the reaction ScI3* → ScI2* + I* on Al/Sc-terminated Al3Sc(111) precovered with 3.4 CH3CH(CH2)CH3 per nm², 1.16 nm² cell; rev-vdW-DF2 (remark: the barrier may be too high, as the path starts above the reactants' lowest state; the saddle has no imaginary mode on a rigid slab; the layer rearranges into a higher form than its reference, and a lower one may exist); transition-state Sc–I bond length for the bond being broken: 3.63 Å; net Bader charge on the adsorbate in the activated complex: -0.31 e; zero-point vibrational energy correction to the forward reaction barrier: -0.01 eV